Simulation summary

According to DFT (r2SCAN), the UIrSi3 (100) surface (space group I4mm) (terminated by UIrSi3 over UIrSi3) has a WF of 4.20 eV. At the r2SCAN+rVV10 level, the Y6RhSb2 (10-10) surface (space group P-62m) (terminated by Y over Sb) shows a WF of 3.20 eV. According to DFT (r2SCAN), the SrZn2AlGe (011) surface (space group Imm2) (terminated by a half-occupied layer of Sr over Zn) has a WF of 2.40 eV. At the DFT (r2SCAN) level, the Mn5Co3 (001) surface (space group Cmmm) (terminated by Mn2Co2 over Mn3Co) shows a WF of 4.53 eV.